First-principles data

We ran EAM (force field) on Ag₃Pd₂ (space group R3̄m) and found that its shear modulus (Hill average) is 38.03 GPa, its Young's modulus (Hill average) is 103.8 GPa, its elastic constant C11 is 197.1 GPa, its elastic constant C12 is 105.5 GPa, its elastic constant C13 is 88.02 GPa and its elastic constant C33 is 194.7 GPa.

When Be₂BiP₃Sn₂ (space group C2) is calculated with GGA-PBEsol, the shear modulus (Hill average) is 41.15 GPa, the Young's modulus (Hill average) is 102.6 GPa, the Poisson's ratio (Hill average) is 0.247, the longitudinal speed of sound in a polycrystal is 4.798 km/s, the transverse speed of sound in a polycrystal is 2.782 km/s and the elastic Debye temperature is 329.2 K.

When Au2Ga2Te3Se (space group C2) is calculated with GGA-PBEsol, the shear modulus (Hill average) is 20.00 GPa, the Young's modulus (Hill average) is 53.73 GPa, the highest zone-centre vibration of the computed cell is 213.2 cm⁻¹, the Poisson's ratio (Hill average) is 0.343, the longitudinal speed of sound in a polycrystal is 3.375 km/s and the transverse speed of sound in a polycrystal is 1.650 km/s.

We ran SevenNet-0 (machine-learned potential) on Sr3PbO4 (space group Pm-3m) and found that its shear modulus (Hill average) is 38.23 GPa, its Young's modulus (Hill average) is 97.80 GPa, its elastic constant C11 is 130.4 GPa, its elastic constant C12 is 45.53 GPa, its elastic constant C44 is 35.66 GPa and its Poisson's ratio (Hill average) is 0.279.

When CdPd₆V₃Zn₂ (space group Cmmm) is calculated with SevenNet-0 (machine-learned potential), the shear modulus (Hill average) is 39.45 GPa, the Young's modulus (Hill average) is 109.5 GPa, the highest zone-centre vibration of the computed cell is 245.7 cm⁻¹, the energy of mixing from VPd2Zn and VPd2Cd in the P4/mmm structure is 4.626 meV/atom, the Poisson's ratio (Hill average) is 0.388 and the longitudinal speed of sound in a polycrystal is 4.779 km/s.

We ran PET-OMAD-S (machine-learned potential) on YSi2NbO8 (space group I-4m2) and found that its shear modulus (Hill average) is 91.00 GPa, its Young's modulus (Hill average) is 237.1 GPa, its elastic constant C11 is 373.0 GPa, its elastic constant C12 is 53.46 GPa, its elastic constant C13 is 131.6 GPa and its elastic constant C33 is 457.8 GPa.

When ordered Zr₀.₅Ti₀.₅PtSi (space group P4̄m2) is calculated with MACE-MPA-0+D3(BJ) (machine-learned potential), the shear modulus (Hill average) is 66.68 GPa, the Young's modulus (Hill average) is 179.5 GPa, the elastic constant C11 is 287.1 GPa, the elastic constant C12 is 140.0 GPa, the elastic constant C13 is 156.5 GPa and the elastic constant C33 is 265.3 GPa.

We ran B3LYP on AsBaISe₂Sr₃ (space group Pm) and found that its shear modulus (Hill average) is 20.70 GPa, its Young's modulus (Hill average) is 51.35 GPa, its highest zone-centre vibration of the computed cell is 152.8 cm⁻¹, its energy of mixing from Ba4AsSe2I and Sr4AsSe2I in the P2/m structure is 8.290 meV/atom, its Poisson's ratio (Hill average) is 0.240 and its longitudinal speed of sound in a polycrystal is 3.716 km/s.

We ran PET-OMAD-S (machine-learned potential) on Ag2HgI4 (space group P-42m) and found that its shear modulus (Hill average) is 4.95 GPa, its Young's modulus (Hill average) is 13.16 GPa, its elastic constant C11 is 15.79 GPa, its elastic constant C12 is 9.78 GPa, its elastic constant C13 is 12.19 GPa and its elastic constant C33 is 18.25 GPa.

When CuGa₃Sc₂ (space group P3m1) is calculated with PET-OMat-S (machine-learned potential), the shear modulus (Hill average) is 61.26 GPa, the Young's modulus (Hill average) is 148.3 GPa, the elastic constant C11 is 174.5 GPa, the elastic constant C12 is 61.52 GPa, the elastic constant C13 is 42.24 GPa and the elastic constant C33 is 137.3 GPa.

We ran GGA-PBEsol on HfLiRhSi (space group F4̄3m) and found that its shear modulus (Hill average) is 81.00 GPa, its Young's modulus (Hill average) is 208.6 GPa, its elastic constant C11 is 231.5 GPa, its elastic constant C12 is 130.2 GPa and its elastic constant C44 is 111.0 GPa.

When BeHg₃S₄ (space group I4̄2m) is calculated with PET-OMat-S (machine-learned potential), the shear modulus (Hill average) is 24.09 GPa, the Young's modulus (Hill average) is 63.50 GPa, the elastic constant C11 is 78.55 GPa, the elastic constant C12 is 47.47 GPa, the elastic constant C13 is 48.58 GPa and the elastic constant C33 is 77.07 GPa.